Calculations on Nb$_{15}$MnO$_{11}$ [P4/mmm, no. 123] with r²SCAN yield a shear elastic modulus of 105 GPa and a Young's modulus (Y) of 272 GPa.